Simulation summary

* amorphous In-Ga oxide (In:Ga = 1:1), In atom (with a share of the trapped electrons; neighbours O at 2.12, 2.15, 2.21 and 2.33 Å; nearest metal Ga at 2.63 Å; 1.85 Å from the defect) at an O vacancy (charge 0; the missing O was bonded to 1 In and 2 Ga; nearest metals Ga at 1.4 Å, In at 1.9 Å, Ga at 2.2 Å, In at 3.6 Å and Ga at 3.7 Å): HSE06 on r2SCAN geometries (remark: such values missed their lab check, which had only other elements; a learned potential made the glass; the sign means little, as η is near 1) ¹¹⁵In quadrupole coupling C_Q (eQV_zz/h) -317 MHz, EFG tensor asymmetry 0.99
* TiB2 in P6/mmm, Ca migration by the vacancy mechanism, on Ti's site, paired with a vacancy of Ti: optB86b-vdW on r2SCAN geometries (remark: the same calculation in r2SCAN missed its lab check; may not be converged with the cell's size) Q at fixed vacancy concentration 5.99 eV